Calculated properties

We ran DFT-r2SCAN on the (100) face of AuBaGa (space group P2_13, cubic) and found that its surface energy γ is 0.77 J/m^2.
We ran DFT-r2SCAN on the (10-11) face of MgNi2-type Fe2Zr and found that its surface energy γ is 2.40 J/m^2.
We ran DFT-r2SCAN on Co8VY3 (space group R-3m, rhombohedral) and found that its magnetization M is 0.00 μB per atom.
When the (100) face of lime (CaO) (against: CdTe) is calculated with HSE06, as a correction to r²SCAN+rVV10, the HSE06 ionisation potential (IP) is 4.98 eV and the HSE06 electron affinity is -0.33 eV. Experiment gives CaO (Fm-3m) an electron affinity of 0.8 eV (approximate).